Calculated properties

Task: estimate the r2SCAN result for an In atom (bonded to 6 O; 2.90 Å from the defect) (the lower in coupling of 2 such) at interstitial H (charge -1; as a hydroxyl; nearest metals In at 2.9 Å, In at 2.9 Å, In at 2.9 Å, In at 3.0 Å and In at 3.0 Å) in In2O3 in the amorphous phase (remark: such values missed their lab check, which had only other elements; a learned potential made the glass; it may ionize in a larger cell; metals trap two of the electrons, and in HSE06 such forms are almost never as stable as charge +1; includes a lasting rearrangement of the glass).
Answer: quadrupole coupling C_Q of ¹¹⁵In -194 MHz and field-gradient asymmetry η 0.34

Q: What does LAK on r2SCAN geometries give for an In atom (with a share of the trapped electrons; neighbours O at 2.05, 2.13 and 2.18 Å; nearest metal In at 2.80 Å; 4.16 Å from the defect) at an O vacancy holding one H (charge -1; as H on metal; the missing O was bonded to 2 In and 2 Ga; nearest metals Ga at 1.8 Å, Ga at 2.3 Å, In at 2.5 Å, Zn at 3.4 Å and In at 3.5 Å) in a-InGaZnO4 cooled at a rate of 270 × 10¹² K/s (remark: such values missed their lab check, which had only other elements; a learned potential made the glass; the structure isn't a minimum in HSE06; it may ionize in a larger cell; metals trap two of the electrons, and in HSE06 such forms are almost never as stable as charge +1; includes a lasting rearrangement of the glass)?
A: The quadrupole coupling C_Q of ¹¹⁵In is 302 MHz and the field-gradient asymmetry η is 0.69.